Ir3 V1 (Pm3̄m, No. 221), Mg(V) center, x_Mg = 25% by DFT (PBEsol) -> density of states within about 0.4 eV of the Fermi level 0.708 states/eV per atom
Ag1 Au3 Ga4 Sr2 (P4̄m2, No. 115), v(Au)⁰ center (5-fold site), 30-atom cell, chemical potentials of the pure elements by DFT (PBEsol) -> formation energy 1.71 eV
Ir1 Ni1 V6 (Pm3̄, No. 200), Co(Ni) center, substitution level 1/4 by DFT (PBEsol) -> substitution energy -0.16 eV
Cu3 Sb1 Se4 (P4̄3m, No. 215), v(Cu)⁰ center, 32-atom cell, chemical potentials of the pure elements by hybrid DFT (HSE06) (remark: doubtful: it includes the strain energy of another functional's geometry) -> formation energy 1.06 eV